First-principles data

| compound | functional | remark | stretched C-F bond length in the TS geometry (bond breaking) [Å] | modulus of the imaginary harmonic frequency of the transition structure on a rigid slab [cm⁻¹] | net QTAIM charge on the adsorbate in the transition state [e] | ZPE correction to the forward barrier [eV] |
|---|---|---|---|---|---|---|
| dissociation of adsorbed CH3F into adsorbed CH3 and adsorbed F on the Si-terminated (021) surface of ZrSi2 (c < a < b setting) | rev-vdW-DF2 | a structure isn't fully relaxed | 1.88 | 366 | -0.44 | -0.12 |